First-principles data

- gas-phase dissociation Al(vinyl)Cl⁺ → Al(vinyl) + Cl⁺: ωB97M-V//ωB97X-D3(BJ) (remark: not checked against measurements) 0 K dissociation energy 9.59 eV
- gas-phase reaction Sn(OiPr)4 → SnH(OiPr)3 + Me2CO: transition-state theory on ωB97M(2)//PBE0-D3(BJ) (remark: not checked against measurements) log10 k∞ (s⁻¹) at 200 °C -6.1, log10 k∞ (s⁻¹) at 300 °C -2.5, log10 k∞ (s⁻¹) at 400 °C 0.1
- reaction CoCp(CO)2(g) + 2 SiH2I2(g) → CoSi2(s) + 5/2 C2H2(g) + 2 CO(g) + 4 HI(g): ωB97M-V with measured sublimation enthalpies and rev-vdW-DF2's formation energy of the solid (remark: this method missed its lab check) ΔH_298K for the reaction 5.46 eV
- CoI2 adsorbed on the Co/Si-terminated CoSi(100) surface: detailed balance with unit sticking on RPBE//rev-vdW-DF2 (remark: the same calculation in rev-vdW-DF2 missed its lab check on binding energies) log10 k_des(200 °C) in s⁻¹ -12.8, log10 k_des(300 °C) in s⁻¹ -7.4, log10 k_des(400 °C) in s⁻¹ -3.7
- gas-phase reaction GaBr3(OH2) → GaBr3 + H2O: a collision-limit estimate on r2SCAN-D4//PBE0-D3(BJ) (remark: not checked against measurements) log10 of an upper bound on the high-pressure rate constant in s⁻¹ at 200 °C 8.5, log10 of an upper bound on the high-pressure rate constant in s⁻¹ at 300 °C 9.9, log10 of an upper bound on the high-pressure rate constant in s⁻¹ at 400 °C 10.8
- clean m-HfO2(-111), reaction Hf* + 2 Zn(CH3)2(g) → [2 Zn in Hf's place]* + Hf(CH3)4(g) at a top Hf atom (originally bonded to 6 O), in-plane supercell area: 1.31 nm2: HSE06-D3(BJ)//r2SCAN+rVV10 (remark: not checked against measurements) energy of reaction for the conversion 4.73 eV
- gas-phase dissociative electron attachment e⁻ + SiF(NHMe) → Si(NHMe)⁻ + F: CCSD(T)//ωB97X-D3(BJ) (remark: not checked against measurements; a ground state's spin is unsure) thermodynamic energy threshold E_thr at 0 K 6.26 eV
- Mo(110) (clean surface), C atom (bonded to H, 2 C and Ru; one of 2 alike) of intact adsorbed RuCp2, coverage 0.89 × 10¹⁴ cm⁻²: RPBE ΔSCF on r2SCAN+rVV10 geometries (remark: not checked against measurements; partly dissociated, with a bond stretched by over 18%) C 1s CLS (reference: C bonded to H, 2 C and Ru in RuCp2 gas, adsorbate-free surface WF added) -1.39 eV